DFT results

antifluorite dilithium telluride (Fm-3m, no. 225), at 0.5 gigapascals by GW (G0W0@PBE) -> theoretical band gap 3.8 eV
AlGa₅N₆ (P3m1, no. 156) by GFN1-xTB (tight binding) -> volume 13 Å³/atom